Simulation summary

crystal & case & theory & remark & result \\
\hline
aqueous cleavage of the Ge-Ge bond of Ge(GeH3)(OH)2-GeH3 (a cluster model of germanium) by two HF & associative mechanism, 3 additional explicit waters, preformed etchant complex at 1 mol/L & ωB97M-V/SMD//B3LYP-D4 & this method missed its lab check & Gibbs free energy of the reactant complex relative to the separated reactants at 25 °C 21.8 kJ/mol; ΔGIM relative to the sum of the isolated reactants (adduct intermediate, T = 25 °C) 52.6 kJ/mol; Gibbs free energy change from the separate reactants to transition state 2 (Ge–Ge bond rupture with 3 H transfers) at 25 °C 144.6 kJ/mol; ΔG of the product complex vs. separated reactants (25 °C) -5.7 kJ/mol \\
gaseous FeCl(CO)3 & name: tricarbonylchloroiron & binary-encounter-Bethe (BEB) theory on Hartree-Fock orbitals with an ωB97M-V threshold & not checked against measurements; Hartree-Fock's electronic state may differ from DFT's; a ground state's spin is unsure & electron-impact ionisation rate coefficient for Maxwellian electrons at kT = 2 eV 2.5e-16 m³/s; electron-impact ionisation rate coefficient for Maxwellian electrons at kT = 3 eV 2e-15 m³/s; electron-impact ionisation rate coefficient for Maxwellian electrons at kT = 5 eV 1.3e-14 m³/s; electron-impact ionisation rate coefficient for Maxwellian electrons at kT = 10 eV 7.5e-14 m³/s \\
gas-phase reaction RuBr4 → RuBr3 + Br & - & a collision-limit estimate on ωB97M(2)//PBE0-D3(BJ) & not checked against measurements & upper limit of log10 k∞ (k∞ in s⁻¹) at 200 °C -6.5; upper limit of log10 k∞ (k∞ in s⁻¹) at 300 °C -2.1; upper limit of log10 k∞ (k∞ in s⁻¹) at 400 °C 0.9 \\
wurtzite ZnO & N_O–V_O center, charge +2, spin 1/2, about Cs symmetry, nucleus: Zn with 3 O at 1.95 to 1.97 Å and 1 N at 2.06 Å, 2.06 Å from the atom with the most spin, mean of 2 alike & DD-PBE0 on HSE06 geometries & the isotropic part lacks core polarization & a_iso(⁶⁷Zn) -7.48 MHz; Zn-67 anisotropic HFCC A_dip (A∥ = A_iso + 2A_dip) 7.68 MHz \\
a-C:H with 36 at.% H (modeled as C96H54) & one H2 molecule, at the limiting aperture of a single model cell, centered 1.87 Å from the closest atom of the undeformed glass, with a nearest contact of 1.81 Å from diffusant H to network H & r2SCAN+rVV10 & the glass is a bond-switching model & hop length d over the migration barrier 4.4 angstrom; largest net atomic displacement in the glass network on barrier crossing 0.2 angstrom; ETS − E(shallower site) for that single hop at coarser settings 0.29 eV; ETS − E(deeper site) for that single hop at coarser settings 0.34 eV \\
gas-phase reaction In(iPr)Cl2 → InCl2 + iPr & - & a collision-limit estimate on r2SCAN-D4//PBE0-D3(BJ) & not checked against measurements & upper limit of log10 k∞ (k∞ in s⁻¹) at 200 °C -2.5; upper limit of log10 k∞ (k∞ in s⁻¹) at 300 °C 1.4; upper limit of log10 k∞ (k∞ in s⁻¹) at 400 °C 4.1 \\
binding of F⁻ to [CdF2(H2O)4] in water to give [CdF3(H2O)2]⁻ and 2 H2O & - & LC-ωPBE-D3(BJ)/SMD//B3LYP-D4 with no outer waters & the same calculation in ωB97M-V/SMD missed its lab check; the method's mean absolute error on like measurements is 8.8 log units & base-10 logarithm of the binding constant K at 25 °C 10.1 \\
reduced-density amorphous InGaZnO4 (ρ = 5.53 g cm⁻³) & O atom (bonded to 3 In and 1 Ga; 3.82 Å from the defect) at an O vacancy holding one H (charge +1; as H on metal; the missing O was bonded to 3 In and 1 Ga; nearest metals Ga at 1.9 Å, In at 2.5 Å, In at 2.5 Å, In at 2.6 Å and Ga at 3.3 Å) & DFT (r2SCAN) & such values missed their lab check; a learned potential made the glass & ¹⁷O C_Q -2.08 MHz; EFG asymmetry parameter η 0.86 \\
amorphous phase of In-Ga-Zn-O with 1:2:1 cation stoichiometry & Ga atom (neighbours O at 1.83, 1.86 and 1.87 Å; nearest metal Zn at 2.91 Å; 1.9 Å from the defect) with the most spin in its sphere at an O vacancy (charge +1; the missing O was bonded to 2 Ga and 1 Zn; nearest metals Zn at 1.8 Å, Ga at 1.9 Å, Ga at 2.3 Å, Ga at 2.9 Å and Ga at 3.6 Å) & DFT (r2SCAN) & a learned potential made the glass; this form is never the stable one in HSE06 & s-like net spin within the atom's PAW radius 0.101 electrons; on-site p spin magnetisation within the PAW radius 0.109 electrons; d-orbital spin population in the atom's PAW sphere 0.008 electrons \\
gas-phase dissociation TiMe2⁻ → TiMe + CH3⁻ & - & ωB97M-V//ωB97X-D3(BJ) & not checked against measurements; spin-contaminated & reaction energy for dissociation at 0 K 3.18 eV \\
reaction MoO(OH)Br2* + H* → MoOBr2* + H2O* on Si-terminated tetragonal MoSi2(112) & - & RPBE//rev-vdW-DF2 & this method puts whole depositions too far uphill; the surface itself rearranges & energy of reaction with all species adsorbed separately 0.54 eV \\
initially bare Si0.5Ge0.5(100), with buckled dimers (p(2×2)), after adsorbing 4.9 HF per nm² & removal of one surface atom as GeH(g), 1.23 nm² cell & rev-vdW-DF2//r2SCAN+rVV10 & not checked against measurements; a rebuilt layer, which a real surface needn't reach; an upper bound; one random arrangement of the alloy & minimum removal energy over the sites sampled, any ligands coming from the surface 4.46 eV \\
bare Ru(0001) vs. methylated a-SiO2 as a SiOCH model (2.8 nm⁻² Si-CH3, 1.4 nm⁻² OH) & initial uptake of bis(ethylcyclopentadienyl)ruthenium after the inhibitor 1,3-dimethylimidazol-2-ylidene (100 Pa; a layer with a one-molecule gap in each cell wherever it stays), precursor pressure at the surface 10 Pa & transition-state theory on rev-vdW-DF2//r2SCAN+rVV10 (no better than guessing on published processes) & this method missed its lab check on sticking probabilities; first steps on ideal surfaces, not a film's selectivity; one patch of a glass that a learned potential made; the limits are for a further step that takes 1 s or no time; the slab may have a lower form; this approach missed its lab check on selectivity; uptake on Ru(0001) is rough; uptake on SiOCH may be too high & lower limit of log10 r_uptake(Ru(0001)) − log10 r_uptake(SiOCH) at 150 °C 11.9; upper bound on log10 of the uptake-rate ratio, Ru(0001) to SiOCH, at 150 °C 14.9 \\
low-cristobalite SiO2(101) carrying 4.9 single (Q³) SiOH groups per 100 Å² & reaction O-SiH2I* + H → O-SiHI* + H2 (hydrogen abstraction by a radical; following O-H* + SiH2I2 → O-SiH2I* + HI; the grafted Si is bonded to one O of the surface), in-plane supercell area of 1.63 nm² & HSE06-D3(BJ)//r2SCAN+rVV10 with a ωB97M-V cluster correction & not checked against measurements; no saddle was found & effective activation barrier E_eff (maximum height of any state above any preceding state, desorption included) 0.10 eV \\
V_O with 2 N substituting for 2 adjacent O, near the amorphous Al2O3/amorphous InGa3Zn2O8 interface & 0.3 Å from interface 1 on the amorphous InGa3Zn2O8 side & hybrid DFT (HSE06) & one site in one model; this method missed its lab check & 14N isotropic hyperfine interaction at the main spin-bearing atom, charge state +3 18.1 MHz \\
reaction Ru(CH2CHCHCH2)(PhEt)(g) + 14/5 N2H4(g) → Ru(s) + 4/5 PhEt(g) + 28/5 HCN(g) + 34/5 H2(g) & PhEt: ethylbenzene & rev-vdW-DF2 & this method missed its lab check, putting depositions too far uphill & ΔEel for the reaction 5.59 eV; free energy of reaction, ΔGr, at 200 °C and a partial pressure of 1 bar for each gas -2.60 eV; free energy of reaction, ΔGr, at 300 °C and a partial pressure of 1 bar for each gas -3.93 eV; free energy of reaction, ΔGr, at 400 °C and a partial pressure of 1 bar for each gas -5.27 eV \\
Si(CH3)3(N(CH3)2) + SiH3Cl product channel of the gas-phase SiCl(CH3)3 + SiH3N(CH3)2 reaction & - & PW6B95-D3(BJ)//ωB97X-D3(BJ) & not checked against measurements & heat of reaction ΔH at 298 K 16.8 kJ/mol \\
gaseous Ge(nacnac)2 & nacnac: N,N'-dimethyl-2,4-pentanediiminato & r2SCAN-D4//PBE0-D3(BJ) & a ground state's spin is unsure & relative energy of the triplet state (singlet = 0) 4.2 kJ/mol \\
Ge(100)-(2×1), with one H on each dimer atom & band of the antisymmetric deformation of CH3 bonded to C (mixed with the scissor of CH2 bonded to C and N; 5 modes per cell) at the reacting site after the step Ge-H* + Hf(NEtMe)4 → Ge-Hf(NEtMe)3* + HNEtMe, 1.3 nm² cell & DFT (PBEsol) & not checked against measurements; the product may have lower forms & IR band intensity per simulation cell (electric field along the surface normal) 13 km/mol \\
(-111) face of bare monoclinic HfO2 & ordered monolayer of the phosphonic acid C18H39O3P (R-PO(OH)2 → RPO3H* + H*, R = octadecyl, H* on a surface anion), packing density 2.29 molecules/nm², 1 per supercell & rev-vdW-DF2 & this kind of calculation missed its lab check; protons moved, so the layer isn't quite the equation's product & monolayer thickness (top atom of the uncoated surface to top atom of the molecules, excluding H) 11.8 angstrom \\
the aqueous cleavage of the Zr-O bond of Zr(OH)3-OSi(OH)3 (a cluster model of a silicate of Zr) by F⁻ & 3 further explicit waters, etchant at 1 mol/L, a path on which the metal first binds the new group & LC-ωPBE-D3(BJ)/SMD//B3LYP-D4 & this method missed its lab check; includes the metal's uptake of water; the metal may hold too few waters; forms with a further bridge, which can be much lower, were left out & Gibbs free energy of the reactant complex relative to the separated reactants at 25 °C -31.2 kJ/mol; ΔG of TS1 for Zr-F bond formation at 25 °C with respect to the separate reactants 8.6 kJ/mol; free-energy difference at 25 °C (first intermediate, with the bond intact and a non-water entering group attached to the metal, minus separated reactants) -53.3 kJ/mol; TS2 free energy vs. free reactants (2 H transfers, 25 °C) -17.8 kJ/mol; Gibbs free energy of the second intermediate (bond intact, new non-water ligand on the metal) relative to the separated reactants at 25 °C -26.3 kJ/mol; Gibbs energy ΔG of the Zr–O bond-breaking transition state TS3 at 25 °C referenced to infinitely separated reactants -4.2 kJ/mol \\
dissociative attachment of a free electron to HfCl(NH2)2 (gas phase, products Hf(NH2)2⁻ and Cl) & - & CCSD(T)//ωB97X-D3(BJ) & not checked against measurements & thermochemical onset at 0 K 4.95 eV \\
(Lu,Nb)-codoped HfO2 in the non-polar Pbcn phase, with Lu on 6.25% and Nb on 6.25% of cation sites & zero external stress, random alloy modelled by one Hf28Lu2Nb2O64 SQS & r2SCAN+rVV10 & - & volume/cation 36.51 Å3 \\
substitutional yttrium at the Hf site in the 180° polarization domain wall lying on (010) in Pca2_1 Hf0.5Zr0.5O2 & tetragonal pattern unchanged across the wall, polar layers unshifted, cations ordered in alternating planes ⊥ c, charge q = -1, defect position (0, 0, 0) in nonpolar parent-cell coordinates, wall area 53 Å²/defect & PBEsol on r2SCAN+rVV10 geometries & not checked against measurements; the wall is held partway through a step, so it depends on the defects' spacing; uncorrected for its images' field, which can attract the wall & Eb to the domain wall (positive if attractive) 0.128 eV \\